Crystal & System & Functional & Remark & Mean nearest-neighbor distance of Cl [Å] & Shortest nearest-neighbor distance of Cl [Å] & Longest nearest-neighbor distance of Cl [Å] & Displacement of Cl from the lattice site [Å] & Mean nearest-neighbor distance of the replaced atom in the undoped host [Å] \\
\hline
Cl-doped wurtzite CdSe (P6₃mc) with Cl on 2.78% of the Se sites (4.9×10²⁰ cm⁻³) & neutral dopants periodically arranged on sites of 3m symmetry, undoped lattice constants from r2SCAN+rVV10 & r2SCAN & not checked against measurements & 2.790 & 2.789 & 2.794 & 0.00 & 2.642 \\